DFT results

According to rev-vdW-DF2, Co_6/1T-HfS$_2$ (monolayer) (unreacted with the surface) (remark: the same calculation in r2SCAN+rVV10 missed its lab check; a larger cell may hold a lower, longer shape; rests on an intact structure that is metastable against reacting with the surface; the flat form isn't level) has an energy of the heaped or upright form less the flat-lying form of 0.09 eV. According to DFT (r2SCAN), HfO$_2$ in the polar orthorhombic Pca2_1 structure with Y replacing 3.12% and Sc replacing 3.12% of the cations, charge-balanced by vacancies on 1.56% of the O sites (stress-free, one quasi-random Hf30YScO63 cell, single domain, axis 1 the long one and 3 along the polarization as counted from fluorite) (remark: not checked against measurements) has a piezoelectric stress constant e33 of -1.15 C m⁻², a piezoelectric stress constant e31 of -1.60 C m⁻², a piezoelectric stress constant e32 of -1.30 C m⁻², a piezoelectric stress constant e15 of -0.25 C m⁻² and a piezoelectric stress constant e24 of 0.61 C m⁻². According to transition-state theory on rev-vdW-DF2//r2SCAN+rVV10 (no better than guessing on published processes), the initial uptake of bis(cyclopentadienyl)ruthenium after the inhibitor butanal (100 Pa; a layer with a one-molecule gap in each cell wherever it stays) on bare TiN(100) versus amorphous Si3N4 with 4.3 NH2 and 4.3 NH per nm² (precursor at 10 Pa) (remark: this method missed its lab check on sticking probabilities; first steps on ideal surfaces, not a film's selectivity; one patch of a glass that a learned potential made; the limits are for a further step that takes 1 s or no time; the slab has a lower form; this approach missed its lab check on selectivity; uptake on TiN(100) is rough) has a lower-bound estimate of the decadic logarithm of the uptake-rate ratio of TiN(100) to Si$_3$N$_4$ at 150 °C of -16.6, a lower-bound estimate of the decadic logarithm of the uptake-rate ratio of TiN(100) to Si$_3$N$_4$ at 250 °C of -13.3, a lower-bound estimate of the decadic logarithm of the uptake-rate ratio of TiN(100) to Si$_3$N$_4$ at 350 °C of -12.3, a log10(r_TiN(100)/r_Si$_3$N$_4$) upper bound (150 °C) of -12.9, a log10(r_TiN(100)/r_Si$_3$N$_4$) upper bound (250 °C) of -10.1 and a log10(r_TiN(100)/r_Si$_3$N$_4$) upper bound (350 °C) of -8.3. According to ωB97X-D3(BJ), gaseous Cu(acac)(CO)⁺ (doublet, cation of: (acetylacetonato)(carbonyl)copper) has a shortest center-to-ligand Cu-O distance of 2.028 Å, a maximum centre-to-ligand Cu–O distance of 2.035 Å, a copper–carbon distance (centre to ligand) of 1.868 Å, a smallest C–Cu–O bond angle of 135 degrees, a largest carbon–copper–oxygen bond angle of 136 degrees and a ∠O–Cu–O of 89 degrees. At the DFT (r2SCAN) level, B on the Al site paired with H at an interstitial site in wurtzite aluminum nitride (in its lowest form at each charge) (remark: not checked against measurements) shows a relaxation volume ΔV$_{rel}$ of the -1 charge state, Fermi energy at the valence band edge of -1.8 Å3, a relaxation volume at charge -1, Fermi level at the bottom of the conduction band of -8.5 Å3, a ∂E^f/∂ε$_{biax}$, (001) plane, tensile ε > 0, q = -1, E$_F$ = VBM of -91 meV/%, a strain derivative of the defect formation energy for uniaxial stress along [100] (tensile strain positive), charge state -1, E$_F$ at the VBM, minimum over defect orientations of -65 meV/% and a max. dE_f/dε over orientations (uniaxial stress ∥ [100], tensile ε > 0, q = -1, E$_F$ = E$_{VBM}$) of 33 meV/%. According to DD-PBE0 on HSE06 geometries, As on the Si site paired with a vacancy on the C sublattice in 4H-silicon carbide (4H polytype, charge 0, spin 1/2, on the hexagonal site of Si and the quasi-cubic site of C, about Cs symmetry, nucleus: Si with 3 C at 1.87 to 1.98 Å, 3.04 Å from the atom with the most spin, mean of 2 alike) has a net spin within the atom's Voronoi cell of 0.077 electrons. According to DFT (r2SCAN), Cl at the symmetric [1$\bar{1}$00] tilt grain boundary with (11$\bar{2}$2) boundary plane in hcp Ru (substituting on the most compressed Ru site, one solute atom per 0.95 nm²) (remark: this method missed its lab check) has a segregation energy ΔE$_{seg}$ from a bulk Ru substitutional site (negative if bound) of -0.16 eV. At the r2SCAN on r2SCAN+rVV10 geometries level, a Cl atom (bonded to 3 Co of the surface; one of 2 alike) of reacted BCl3 (split into BCl (on Co) and 2 × Cl (on Co)) on pristine cobalt (0001) substrate (coverage 1.19 per nm²) (remark: other products may be lower) shows a ground-state Bader charge of Cl of -0.54 e, an atoms-in-molecules (AIM) charge on Cl with the core vacancy present and its charge counted of -0.04 e, a change in adsorbate Bader electron population from the ground state to the core-hole state (overestimates electron transfer) of 0.57 and a peak-to-peak variation of the initial-state chlorine 2p3/2 shift among like atoms of 0.05 eV. According to HSE06-D3(BJ)//r2SCAN+rVV10, the etch step CCl4(g) → CCl3 (near the surface, with no covalent bond to it) + Cl (on 1 Ti), where the CCl3 is held as a cation (CCl4 breaking its C-Cl bond) on bare anatase TiO$_2$(101) (1.16 nm² cell) (remark: not checked against measurements; the saddle may be that of another motion) has a barrier height measured from the adsorbed state of 1.43 eV, a transition-state energy relative to the separated reactants of 0.76 eV, an E$_a$,rev of 0.16 eV and an overall energy barrier (largest energy rise from any state to any later state) of 1.43 eV. According to RPBE//rev-vdW-DF2, the reaction TiF* + H* → Ti* + HF* on Si-terminated C54-TiSi2(111) (remark: the saddle is only one stage's, and another may be higher; DFT didn't follow the whole path; the saddle is mainly another motion than the bond's breaking; the top lies below the separated reactants or products) has a reaction barrier referenced to the separately adsorbed reactants of 2.05 eV. According to scalar-relativistic ωB97M-V, an isolated system of one neutral oxygen atom and one neutral hafnium atom (lowest electronic state found, head-on collision, by centre-of-mass energy) (remark: not checked against measurements; lacks spin-orbit coupling, which matters here) has an internuclear separation at closest approach for E = 1 eV of 1.303 Å, an internuclear separation at closest approach for E = 3 eV of 1.273 Å, an internuclear separation at closest approach for E = 10 eV of 1.194 Å, an internuclear separation at closest approach for E = 30 eV of 1.059 Å and an internuclear separation at closest approach for E = 100 eV of 0.861 Å. At the transition-state theory on optB88-vdW//r2SCAN+rVV10 level, the reaction HfCl4 → HfCl3* + Cl* on bare TiN(100) (1.16 nm² cell, gas at 10 Pa) (remark: r2SCAN+rVV10 missed its lab check on sticking probabilities; the product can fall back, so it assumes a further step that takes 1 s) shows a log10 of the site-normalized net reaction rate in s⁻¹ at 150 °C, with competing channels neglected of -15.5, a log10 of the site-normalized net reaction rate in s⁻¹ at 250 °C, with competing channels neglected of -12.2, a log10 of the site-normalized net reaction rate in s⁻¹ at 350 °C, with competing channels neglected of -10.0 and a log10 of the site-normalized net reaction rate in s⁻¹ at 450 °C, with competing channels neglected of -8.5. At the RPBE on r2SCAN+rVV10 geometries level, a hexagonal wurtzite Al$_{0.67}$Sc$_{0.33}$N(0001) slab between the Ti-terminated (111) surfaces of two TiN electrodes shorted together (8 cation planes thick, ordered alloy with zigzag chains of the rarer cation, rock-salt TiN strained to fit the film, abrupt single-domain model) (remark: the same calculation in HSE06 missed its lab check; the electrode is strained by up to 5.6%) shows an n-type SBH (polarization away from the interface) of 0.64 eV, an electron Schottky barrier height with polarization pointing toward the interface of 1.62 eV, a hole Schottky barrier height with polarization pointing away from the interface of 2.42 eV and a p-type SBH (polarization into the interface) of 1.44 eV. At the optB88-vdW//rev-vdW-DF2 level, bond cleavage in TaNBr$_4$* yielding TaNBr$_3$* + Br* on ε-TaN(10$\bar{1}$1) terminated by N atoms (remark: the same calculation in rev-vdW-DF2 missed its lab check) shows a barrier height from the adsorbed reactant to the transition state of 0.17 eV. At the CCSD(T)//ωB97X-D3(BJ) level, the gas-phase dissociative electron attachment e⁻ + BCl2(OEt) → BCl(OEt) + Cl⁻ (remark: not checked against measurements) shows a thermochemical onset at 0 K of 1.60 eV. According to LAK on r2SCAN geometries, a Ga atom (bonded to 4 O; 3.03 Å from the defect) at interstitial H (charge -1; as a hydroxyl; nearest metals In at 2.4 Å, In at 2.4 Å, In at 2.5 Å, In at 2.9 Å and Ga at 3.0 Å) in amorphous In-Ga-Zn oxide (In:Ga:Zn = 4:1:1) (remark: such values missed their lab check; a learned potential made the glass; metals trap two of the electrons, and in HSE06 such forms are almost never as stable as charge +1; includes a lasting rearrangement of the glass) has a ⁷¹Ga NMR quadrupolar coupling parameter C_Q of 6.0 MHz. According to LAK + Boltzmann transport with a constant mean free path, Ti$_2$InN [P6$_3$/mmc, hexagonal] (r2SCAN structure) (remark: not checked against measurements) has a three-axis average of the transverse orbital MR at a field-mean free path product of 100 T nm of 1.2 %, a three-axis average of the transverse orbital MR at a field-mean free path product of 1000 T nm of 38 %, a longitudinal Lorentz-force magnetoresistance Δρ/ρ$_0$ (three-axis mean, B × mean free path = 100 T nm) of 0.41 % and a longitudinal Lorentz-force magnetoresistance Δρ/ρ$_0$ (three-axis mean, B × mean free path = 1000 T nm) of 9.2 %. At the PW6B95-D3(BJ)//ωB97X-D3(BJ) level, the gas-phase reaction CH3CH2SH + cyclo[OSiH2OSiH2OSiH2] → CH3CH2SSiH2OSiH2OSiH2OH (second reactant: a molecular model of a siloxane ring of three Si; surface modeled: silica) (remark: not checked against measurements) shows an enthalpy of the singlet transition state relative to the separated reactants at 298 K of 125.5 kJ mol⁻¹. At the DFT (r2SCAN) level, a Zn atom (neighbours O at 1.87, 1.97 and 1.99 Å; H at 1.91 Å; nearest metal In at 3.02 Å; 1.91 Å from the defect) at an O vacancy holding one H (charge +1; as H on metal; the missing O was bonded to 3 In and 1 Zn; nearest metals Zn at 2.0 Å, In at 2.2 Å, In at 2.5 Å, In at 2.5 Å and In at 3.6 Å) in amorphous In-Ga-Zn oxide (In:Ga:Zn = 3:1:2) (remark: not checked against measurements; a learned potential made the glass; without the cell's charged background, about 0.2 eV higher per unit of positive charge; with the core hole its sign may differ) shows an initial-state ΔBE(Zn 1s) vs. the Zn mean in the defect-free film of 0.74 eV and a Zn 1s binding energy shift without final-state effects, relative to the same atom in the absence of the defect of 0.71 eV. According to ωB97X-D3(BJ), gaseous B(SH)3⁻ (doublet, anion of: tris(sulfanyl)borane) (remark: the ion is at best metastable) has a shortest center-to-ligand B-S distance of 1.853 Å, a maximum centre-to-ligand B–S distance of 1.876 Å, a smallest S–B–S bond angle of 112 degrees and a maximum S–B–S valence angle of 119 degrees. At the HSE06-D3(BJ) on r2SCAN+rVV10 geometries level, a 0°-aligned H-MoTe$_2$ homobilayer with the top layer's anions over the bottom layer's cations (AbA BcB) (at +1% biaxial strain, sites lettered from the bottom, anions in capitals) (remark: not checked against measurements) shows a Δφ (electrostatic potential in vacuum, above minus below) of -56.5 mV. According to LAK on r2SCAN geometries, a Ga atom (with a share of the trapped electrons; neighbours O at 1.86, 1.87 and 1.88 Å; nearest metal Ga at 2.40 Å; 2.53 Å from the defect) at an O vacancy holding one H (charge -1; as H on metal; the missing O was bonded to 1 In and 2 Ga; nearest metals Ga at 1.6 Å, In at 2.1 Å, Ga at 2.5 Å, Zn at 3.4 Å and In at 3.5 Å) in amorphous InGaZnO4 of low density (5.53 g/cm³) (remark: such values missed their lab check; a learned potential made the glass; metals trap two of the electrons, and in HSE06 such forms are almost never as stable as charge +1; includes a lasting rearrangement of the glass) has a ⁷¹Ga NMR quadrupolar coupling parameter C_Q of 17.6 MHz and an electric field gradient asymmetry parameter of 0.79. According to HSE06 ΔSCF on r2SCAN+rVV10 geometries, a surface Hf atom (bonded to 6 O, and to S of the adsorbate; 1.8 Å below the adsorbate-free surface's top heavy atom) beside intact adsorbed EtSH on hydroxylated monoclinic HfO$_2$($\bar{1}$11) surface (2.3 terminal OH/nm², 2.3 bridging OH/nm²) (coverage 0.76 per nm²) (remark: its lab check passed, but had no case like this; its calibration, in a metal, may not carry over; less sure for a transition metal in a compound) has a Hf 4f7/2 binding energy (referenced to the vacuum level of the adsorbate-free surface, calibrated to one measured line) of 21.43 eV. At the PBE0-D3(BJ)/SMD//B3LYP-D4 level, the aqueous cleavage of the Si-O bond of SiH2(SiH3)-OH (a cluster model of silicon) by F⁻ (3 further explicit waters, etchant at 1 mol/L, associative path) (remark: this method missed its lab check) shows a reactant-complex free energy at 25 °C, referenced to the free reactants of 16.3 kJ mol⁻¹, a ΔG$_{IM}$ relative to the sum of the isolated reactants (adduct intermediate, T = 25 °C) of 35.4 kJ mol⁻¹ and a free energy of the product complex with respect to the isolated reactants at 25 °C of 36.6 kJ mol⁻¹.